DFT results

compound	symmetry	method	cell volume per atom [A^3/atom]
NdLaAl2Si2	Imm2	PET-OMat-S (machine-learned potential)	22.3